First-principles data

[GLLB-SC] trigonal MgCd2S2Te (P3m1, no. 156): m_h* (harmonic average over directions) = 0.326 m0
[PBEsol] trigonal RbNaAsH (P3m1, no. 156): m_h* (harmonic average over directions) = 1.024 m0, shear modulus (VRH average) = 9.66 GPa, VRH Young's modulus = 24.13 GPa, elastic stiffness coefficient c11 = 40.32 GPa, elastic stiffness coefficient c12 = 14.41 GPa
[PBEsol] InB4N5 (I-4m2) (remark: doubtful): m_h* (harmonic average over directions) = 0.911 m0
[WC] monoclinic CsRbK2I4 (P2/m, no. 10): m_h* (harmonic average over directions) = 1.103 m0